First-principles data

Task: estimate the r²SCAN + spin-orbit coupling result for n-type carriers in Y$_{4}$TiO$_{4}$Se$_{4}$ [#12] (remark: The undoped crystal's own electrons and holes change the coefficient by 10 μV/K or more up to 10¹⁸ per cm³ at 600 K and up to 10¹⁹ at 900 K, and the second set's often at heavier doping and lower temperature too. Those values hang on the gap, and on giving electrons and holes the same relaxation time. r2SCAN usually makes a gap too narrow. HSE06 gives these bands a gap of 1.18 eV).
Answer: (S²σ/τ)_max at T = 300 K 15 ×10¹⁰ W/(m K² s), (S²σ/τ)_max at T = 600 K 23 ×10¹⁰ W/(m K² s) and (S²σ/τ)_max at T = 900 K 25 ×10¹⁰ W/(m K² s)

Q: What does HSE06 + spin-orbit coupling give for n-type carriers in LaCuMgSe$_{3}$ [#11]?
A: The max. power factor/τ (Seebeck magnitude ≥ 100 μV/K, T = 600 K) is 9.1 ×10¹⁰ W/(m K² s) and the max. power factor/τ (Seebeck magnitude ≥ 100 μV/K, T = 900 K) is 17 ×10¹⁰ W/(m K² s).

Q: What does r²SCAN + spin-orbit coupling give for n-type carriers in Sr$_{2}$SiSe$_{2}$S$_{2}$ [#11]?
A: The max. power factor/τ (Seebeck magnitude ≥ 100 μV/K, T = 600 K) is 18 ×10¹⁰ W/(m K² s).

Task: estimate the HSE06 + spin-orbit coupling result for p-type transport in Ca$_{2}$CdAs$_{2}$ [#36].
Answer: max. power factor/τ (Seebeck magnitude ≥ 100 μV/K, T = 300 K) 4.7 ×10¹⁰ W/(m K² s) and max. power factor/τ (Seebeck magnitude ≥ 100 μV/K, T = 600 K) 14 ×10¹⁰ W/(m K² s)